Calculated properties

trigonal RbAgTeCl<sub>6</sub> in P312 by r2SCAN+rVV10 -> average electron effective mass 2.00 m_0